Computed values

crystal	space group	case	method	remark	surface energy [J m-2]
SnZnSc	Pnma, no. 62	(100) face, film thickness 13.3 Å	HSEsol	doubtful: it includes the strain energy of another functional's geometry	1.37
Hf3RhPd2Al3	P-62m	(10-10) surface, 6.2 Å film	HSE06	doubtful: it includes the strain energy of another functional's geometry	2.13
Zr3TiAs4	P3m1	(11-20) surface, 5.6 Å film	r2SCAN+SOC	doubtful: it includes the strain energy of another functional's geometry	1.50
La5CS4	I4/m	(110) surface, 6.4 Å film	MACE-MPA-0 (machine-learned potential)	-	0.71